crystal & space group & case & functional & remark & result \\
\hline
trigonal ordered In0.5Ga0.5Sb & P3m1 & 3 + 3 superlattice & PBEsol & - & ΔE_f -0.06 eV/atom \\
SnTe2 (tin ditelluride) & - & two-dimensional structure, two layers, parallel, Te over a deeper Te & PBE+D3(BJ) & - & a-axis length 4.181 Å; mean nearest-neighbour (NN) spacing 2.982 Å \\
hexagonal Ba2AgAuBi2 & P-6m2 & 1 + 1 superlattice & HSE06 & - & calculated E_g 0.00 eV \\
SnZnSe2 & - & two-dimensional structure & LDA & doubtful & CBM depth below vacuum 5.26 eV \\
trigonal BaSrCd4As4 & P-3m1 & 2 + 2 superlattice & r2SCAN & - & mass per unit volume 6.027 g/cm^3; mean nearest-neighbour (NN) spacing 2.847 Å; a-axis length 4.518 Å; c lattice constant 30.37 Å; mean nearest-neighbour (NN) distance of barium for a coordination number of 6 3.316 Å; mean nearest-neighbour (NN) distance of strontium for a coordination number of 6 3.203 Å \\
cubic ordered Si0.5Ge0.5O2 & F-43m & 1 + 1 superlattice & LDA & - & atomic volume 18.8 Å3/atom \\
NiBr2 (nickel bromide) & - & two-dimensional structure, two layers, turned 180°, Br over a deeper Br & HSE06 & - & valence band maximum below the vacuum level 7.21 eV \\
GeSb2Te4 & - & sheet, two layers, turned 180°, Te over Te & PBE & doubtful & valence band maximum below the vacuum level 4.19 eV \\